Simulation summary

YPtSn (F-43m) was studied in DFT (r2SCAN), where its incompressibility equals 102 GPa.

VAl4 (Im-3m) was studied in mBEEF, where its average volume per atom equals 19.6 Å3/atom.

RbSeO2F (P2_1/m) was studied in DFT-PBEsol, where its E_form equals -1.61 eV atom⁻¹.

Co4Cu3 (I4/mmm) (-3% strain along [100], no Poisson relaxation) was studied in hybrid DFT (HSE06) (remark: doubtful: the cells may be in different spin or electronic states, so their differences needn't come from the stated change), where its average DOS within approximately ±0.2 eV of the Fermi level equals 0.250 states/eV per atom, its spin polarisation near the Fermi level equals -26.57 % and its maximum site-projected spin moment equals 2.037 Bohr magnetons.